First-principles data

Formula & Symmetry & System & Theory & Remark & Result \\
\hline
the reaction NH3* → NH2* + H* on Al/Co-terminated CoAl(110) precovered with 6.6 AlCl per nm² & - & 0.91 nm² cell & optB88-vdW//rev-vdW-DF2 & the same calculation in rev-vdW-DF2 missed its lab check on clean surfaces' barriers & activation barrier relative to the adsorbed reactant 1.10 eV; E_a of the reverse step, with the products adsorbed apart as the reference 1.25 eV; change in transition-state energy from the clean surface, with both energies relative to the gas 0.21 eV \\
OH-terminated β-Ga2O3(010) with 5.8 terminal and 5.8 bridging hydroxyls per nm² & - & Sn atom (in C4H12N2Sn; bonded to 2 N, and to 4 O of the surface) of the adsorbed product of the step O-H* + O-Sn(NMe2)3* → (O)2Sn(NMe2)2* + HNMe2 (earlier: Sn(NMe2)4 binds at O-H and loses NMe2 as HNMe2), areal coverage of 0.73 per square nanometer & PBEsol ΔSCF on r²SCAN+rVV10 geometries & its lab check passed, but had no case like this; its calibration, in a metal, may not carry over; the product may have lower forms & Sn 3d5/2 core ionization energy (relative to the vacuum level of the surface with no adsorbate, calibrated using one experimental peak) 490.85 eV \\
gas-phase ligand exchange Cu(P(CH3)3)(acac) + BH3 → CuH(P(CH3)3) + BH2OC(CH3)(CHC(CH3)(O)) & - & acac: acetylacetonate & PW6B95-D3(BJ)//ωB97X-D3(BJ) & not checked against measurements & enthalpy change of the reaction at 298 K -61.7 kJ mol⁻¹ \\
low-cristobalite SiO2(101) (single-silanol coverage: 4.9 nm⁻²) & - & loss peak (mostly the O-H stretch of weakly hydrogen-bonded OH bonded to Si; the higher in wavenumber of 2 such) in the infrared difference spectrum (after less before, reacting groups only, field normal to the surface, 20 cm-1 line width) of the step O-H* + MoCl5 → O-MoCl4* + HCl, cell area 1.6 nm² & r²SCAN+rVV10 & such values missed their lab check in r2SCAN+rVV10; the product may have lower forms & ν̃_harm 3772 cm-1 \\
H interstitial near the a-Al2O3/β-Ga2O3(-201) interface & - & host a-Al2O3, depth from interface 2: 4.2 Å, bonded neighbors: 1 O at q = +1, 2 Al at q = -1 & HISS & one site in one model; one charge is only metastable; the same calculation in HSE06 missed its lab check & Fermi-level position of the +1/0 charge-state crossover above the β-Ga2O3 VBM 7.22 eV \\
amorphous oxide of In and Zn in the atomic ratio 1:5 & - & Zn atom (bonded to 4 O; 3.12 Å from the defect) at an O vacancy holding one H (charge +1; as H on metal; the missing O was bonded to 4 Zn; nearest metals Zn at 1.9 Å, Zn at 2.0 Å, Zn at 2.1 Å, Zn at 3.1 Å and Zn at 3.1 Å) & DFT-r2SCAN & not checked against measurements; a learned potential made the glass; without the cell's charged background, about 0.2 eV higher per unit of positive charge; with the core hole its sign may differ & Zn 1s XPS binding energy shift (initial-state approximation) referenced to the mean of all Zn sites in the defect-free film -0.22 eV; defect-induced initial-state shift in the Zn 1s binding energy of the same atom 0.02 eV \\
cubic copper (Cu) & #225 & substitutional Sc on the Cu site at the 1/2⟨110⟩ 60° dislocation, 1/2⟨110⟩(111) slip system, dislocation line along ⟨110⟩, one defect every 7.6 Å along the dislocation & DFT-PBEsol & the same calculation in r2SCAN missed its lab check & dislocation binding energy E_b (E_b > 0 means attraction) 0.48 eV \\
HfZrO4 & P-1 & K on Hf's site, an ordered alloy & DD-RSH-CAM & - & transition level (3−/−) above E_v 2.40 eV; transition level (3−/−) below E_c 4.12 eV \\
N_O-F complex near the a-HfO2/a-In2O3 interface & - & z = 5.5 Å into amorphous In2O3, with z = 0 at interface 1 & TASK & one site in one model; shallow levels aren't counted; includes a wider rearrangement of the stack; its depth differs with its charge & most stable defect charge state with the Fermi energy at the amorphous In2O3 valence-band edge 6 e; charge state of lowest formation energy at the conduction band minimum of amorphous In2O3 4 e \\
fluorinated silicate glass (SiOF) containing 7 at.% F (Si36F8O68 cell) & - & reaction Si-F + H2S → Si-SH + HF of one molecule with one Si-F bond, at one 1.58 Å bond picked for a low transition state and for a low product, with the attacked Si bonded to 1 F and 3 O, and the leaving F to 1 Si, with the molecule beside it, before it reacts & r²SCAN+rVV10 & the glass is a bond-switching model & Si···F separation of the attacked centre and the leaving atom 1.58 Å; Si–S distance (attacked atom to the molecule's S) 6.18 Å; d(S_molecule–H_transferred) 1.34 Å; leaving F–transferred H separation 4.21 Å \\
Ge4SeS3 & P-1 & Te on S's site, an ordered alloy, on the 2i site with 3 Ge neighbours at a mean 2.43 Å & DD-RSH-CAM & - & nearest-neighbor Te-Ge distance (charge state 0) 2.71 Å; tellurium displacement from the lattice site in the 0 charge state 0.21 Å \\
amorphous oxide of Ga and Zn in the atomic ratio 1:1 & - & O atom (bonded to 3 Ga; 2.90 Å from the defect) at an O vacancy (charge +2; the missing O was bonded to 1 Ga and 2 Zn; nearest metals Zn at 2.5 Å, Zn at 2.5 Å, Ga at 2.8 Å, Ga at 3.1 Å and Ga at 3.4 Å) & LAK on r²SCAN geometries & such values missed their lab check; a learned potential made the glass; includes a lasting rearrangement of the glass & ¹⁷O quadrupolar coupling constant C_Q 4.83 MHz \\
amorphous oxide of In and Ga in the atomic ratio 2:1 & - & O atom (bonded to 3 In; 2.76 Å from the defect) at two interstitial H from a split H2 (charge 0; as one H on metal and a hydroxyl; the metals nearest to either H are In at 1.8 Å, Ga at 2.6 Å, In at 2.7 Å, In at 2.7 Å and In at 2.8 Å) & DFT-r2SCAN & such values missed their lab check; a learned potential made the glass & ¹⁷O quadrupolar coupling constant C_Q 5.07 MHz; EFG asymmetry parameter η 0.55 \\
shorted capacitor of polar (Pca21) Hf0.5Zr0.5O2 (001) on Ti-ended TiN(111) and under Pd(111) & - & 8 cation planes thick, ordered alloy, rock-salt TiN and fcc Pd strained to fit the film, abrupt single-domain model, polarization counted from cubic fluorite, polarized toward the top interface, planes counted from the interface that the polarization points away from & r²SCAN+rVV10 & not checked against measurements; the top electrode is strained by up to 5.4% & average cation Bader charge in cation layer 1 2.28 e; average cation Bader charge in cation layer 2 2.66 e; average cation Bader charge in cation layer 3 2.66 e; average cation Bader charge in cation layer 4 2.66 e; average cation Bader charge in cation layer 5 2.67 e; average cation Bader charge in cation layer 6 2.67 e \\
the aqueous cleavage of the Si-N bond of Si(SiH3)3-NHSiH3 (a cluster model of silicon-rich nitride) by H3PO4 & - & 3 further explicit waters, etchant at 1 mol/L, direct path with no adduct & ωB97M-V/C-PCM//B3LYP-D4 & this method missed its lab check; the change with temperature is unreliable; rough, as its top isn't a saddle; ωB97M-V's Si-N barriers are far below those from measured etch rates & log10 k (Eyring, per bond, k in s⁻¹, 80 °C, 1 M etchant) 0.2; log10 k (Eyring, per bond, k in s⁻¹, 160 °C, 1 M etchant) 0.7 \\
hydroxylated α-Al2O3(0001) termination with 15.3 μ-OH/nm² & - & Al atom (in AlBr2; bonded to 2 Br, and to 3 O of the surface) of the adsorbed product of the step O-H* + AlBr3 → O-AlBr2* + HBr, areal coverage of 0.73 per square nanometer & PBEsol ΔSCF on r²SCAN+rVV10 geometries & not checked against measurements; the product may have lower forms & shift in Al 2p3/2 core ionisation energy relative to aluminum attached to 3 Br in AlBr3 gas -3.65 eV \\
aluminum nitride (AlN) & - & complex formed by C substituting for N and a missing Al atom, spin-polarized, total moment 1 μB at charge state -1 and 0 μB at charge state -2 & DFT-r2SCAN & one charge is never the lowest (negative U); such energies were too low in their lab check & vertical emission energy for radiative electron capture at charge state -1 2.46 eV; E_abs for electron photoemission to the conduction band from q = -2 (vertical) 3.47 eV; vertical luminescence energy for valence-band hole capture, initial defect charge -2 1.44 eV; vertical excitation energy from the VBM to the defect level, initial charge state -1 2.45 eV \\
aqueous oxidation of the Si-H bond of Si-H at a corner of a ten-atom cage cut from silicon and capped with H, as on a (111) face (a cluster model of silicon) by peracetic acid with HF & - & one-step oxidation by 1 molar preassociated etchant with 3 added explicit waters & ωB97M-V/C-PCM//B3LYP-D4 & this method missed its lab check; the change with temperature is unreliable & log10(k_Eyring/s⁻¹) per bond at 80 °C with 1 mol/L pre-associated etchant -9.7 \\
chd adsorbed on Ir(111) precovered with 1.9 (EtCp) per nm² & - & 1.61 nm² cell, chd: 1,3-cyclohexadiene & rev-vdW-DF2 & - & net QTAIM charge on the adsorbate -0.26 e; adsorption-induced work function change -0.12 eV; wavenumber of the stiffest harmonic adsorbate mode 3027 cm-1 \\
bare monoclinic HfO2(001) & - & Cl atom (bonded to Si, and to 2 Hf of the surface; one of 2 alike) of intact adsorbed SiCl4, coverage 0.95 per nm² & r²SCAN ΔSCF on r²SCAN+rVV10 geometries & not checked against measurements; the surface is metastable, as it has a lower form; at best metastable, as a reacted form is lower & Cl 2p3/2 XPS chemical shift referenced to the Cl atom bonded to Si in the free SiCl4 molecule -2.06 eV; initial-state component of the Cl 2p3/2 binding energy shift with respect to Cl bound to Si in gaseous SiCl4 -0.45 eV; final-state term of ΔBE(Cl 2p3/2) vs. gas-phase SiCl4 (reference Cl bonded to Si) -1.61 eV \\
GaP (F-43m) with Cd on 6.25% of the Ga sites (1.5×10²¹ cm⁻³) & - & periodic array of neutral dopants, at the undoped r2SCAN lattice, no spin-orbit coupling & HSE06 on r²SCAN geometries & not checked against measurements & scattering potential of the dopant for valence band holes (product of cell volume and r.m.s. matrix element, wave vector change 0.81 Å⁻¹, 0.29 eV from the band edge) 96 eV Å³ \\
zinc-blende CdS & F-43m & Re on Cd's site & DFT-HSE06 & - & highest thermodynamically stable charge state 3 e; lowest stable charge state 0.00 e \\
defect complex V_O + 2 H near the heterointerface of an amorphous HfO2 film on amorphous Al2O3 & - & z = 0.1 Å into amorphous Al2O3, with z = 0 at interface 1 & DFT-HSE06 & one site in one model; includes a wider rearrangement of the stack; not checked against measurements & E_b (positive = bound) vs. 2 isolated interstitial H atoms 4.6 Å into a-Al2O3, E_F at the CBM of a-HfO2 -0.30 eV \\
silicon-doped InSb (F-43m) with a dopant concentration of 2.3×10²⁰ atoms/cm³ (1.56% of the antimony replaced) & - & ordered neutral dopants, r2SCAN+rVV10 lattice parameters of the pristine host, spin-orbit coupling neglected & LAK on r²SCAN geometries & not checked against measurements & scattering potential of the dopant for valence band holes (product of cell volume and r.m.s. matrix element, wave vector change 0.42 Å⁻¹, 0.18 eV from the band edge) 33 eV Å³ \\
N_i in the interfacial region of Si4O5N2 on Si(001) & - & 1.5 Å within the Si at interface 2, 3 Si bonding partners in the +1 state and 2 Si in the -1 state, E_F = VBM(Si), N2 molecule as reference & HISS & one site in one model; includes a wider rearrangement of the stack; its rebonding leaves an atom further out short of a bond; not checked against measurements & E_form(q = 0) -0.09 eV \\
Bi-doped GaN (P63mc, 2.78% of N sites substituted, 1.2×10²¹ cm⁻³) & - & neutral dopants in a periodic supercell, undoped r2SCAN lattice parameters, without SOC & TASK on r²SCAN geometries & not checked against measurements & zone-folding-corrected conduction-band group velocity relative to the undoped band's, at the Fermi level that one electron per dopant would give 0.98; fraction of spectral weight remaining in the unfolded conduction band at the one-electron-per-dopant filling level 87 %; fraction of conduction-band weight on bismuth at the level one electron per dopant would fill to 0.8 %; site-projected conduction-band weight (replaced atom, before doping, at the level reached with one electron per dopant) 1.8 % \\
the second transition state in the aqueous cleavage of the Ga-O bond of Ga(OH)F(H2O)-OGa(OH)2(H2O) (a cluster model of Ga2O3) by H3PO4 & - & 3 further explicit waters, etchant at 1 mol/L, a path on which the metal first binds the new group; at this point: Ga-O breaks & B3LYP-D4/C-PCM & - & Ga–O distance to the leaving group 3.097 Å; magnitude of the imaginary wavenumber 60 cm-1 \\
3C-SiC & F-43m & Ni on Si's site, 3C polytype, charge 0, spin 1, about Cs symmetry, nucleus: Ni with 4 C at 1.95 to 1.96 Å, part of the defect and with the most spin & r²SCAN on HSE06 geometries & not checked against measurements & C_Q(⁶¹Ni) 39.9 MHz \\
adsorbate-free rutile-type TiO2(110) & - & etch step *TiCl + HCl(g) → *TiCl-Cl + H (on 1 O) (HCl splitting its H-Cl bond; once the site has reacted with 1 HCl), 1.15 nm² surface cell & RPBE//r²SCAN+rVV10 & not checked against measurements; other bonds change too; sensitive to the slab's thickness & ΔE from the separated reactants to the product -0.38 eV \\
gas-phase dissociation SbCl3(OMe2)⁺ → SbCl2(OMe2)⁺ + Cl & - & - & ωB97M-V//ωB97X-D3(BJ) & not checked against measurements & dissociation energy at 0 K 0.77 eV \\
SiH2I2(g) + Si(CH3)3(N(CH3)2)(g) → SiHI2N(CH3)2(g) + SiH(CH3)3(g) & - & - & PBE0-D3(BJ)//ωB97X-D3(BJ) & not checked against measurements & enthalpy change of the reaction at 298 K -17.8 kJ mol⁻¹ \\
tetragonal Al1 Ga1 Sb2 & #115 & Sr substituting for Ga, alloy with an ordered atomic arrangement & DFT-HSE06 & spin-orbit coupling matters here, and is left out; may be too deep; not checked against measurements & acceptor level (−/0) above E_v 0.19 eV; acceptor level (−/0) below E_c 0.90 eV \\